Simulation summary

With RPBE on rescaled PBEsol geometries, we obtain for adsorbed B* on the (111) facet of Cu in Fm-3m, #225 (unreconstructed stepped (557) with 12.4 Å terraces and close-packed A steps (square microfacet), B at the step every 7.6 Å along it, bonded to 2 foot and 2 edge Cu) (remark: not checked against measurements) a ΔE vs. lowest-energy terrace site of -1.03 eV.

With r2SCAN+rVV10 on rescaled PBEsol geometries, we obtain for adsorbed H* on the (111) facet of Ir in Fm-3m, #225 (unreconstructed vicinal (332), close-packed B-type steps (triangular microfacet), terrace width 12.5 Å, one H per 8.1 Å of step length, H at a step site bound to 1 step-edge Ir) (remark: not checked against measurements) a ΔE vs. lowest-energy terrace site of -0.04 eV.

With r2SCAN+rVV10 on rescaled PBEsol geometries, we obtain for adsorbed Cu* on the (100) facet of TiN in Fm-3m, #225 (Cu adsorbed in the middle of the terrace on unreconstructed vicinal (501), binding to 2 terrace Ti, 10.5 Å wide terraces, one Cu every 8.4 Å along the [010] step direction) (remark: not checked against measurements) a ΔE vs. lowest-energy terrace site of 0.00 eV.